Calculated properties

Task: estimate the r²SCAN on r²SCAN+rVV10 geometries result for a surface Ni atom (bonded to 6 Si, and to Ti of the adsorbate; 1.3 Å below the adsorbate-free surface's top heavy atom; one of 2 alike) beside reacted TiI4 (split into I2Ti (on Ni and Si), I (on Si) and I (on Ni)) on bare NiSi(010), in the setting Pnma, whose b is the shortest axis (coverage 0.89 per nm²) (remark: the thin slab distorts; the surface is metastable, as it has a lower form; other products may be lower).
Answer: net Bader charge of the nickel atom in the ground state -0.41 e, final-state partial charge on Ni from Bader analysis, including the charge of the core hole -0.03 e and spread of the Ni 2p3/2 initial-state shifts across like atoms (highest minus lowest) 0.11 eV